Simulation summary

compound	functional	per-defect segregation energy [eV]	grain boundary energy [J/m2]	grain boundary excess volume [Å]	area-specific resistance [fΩ m²]
a Σ17(410) grain boundary in Cu with S in hole 1	r²SCAN (relaxing)	-0.75	0.549	0.857	0.7158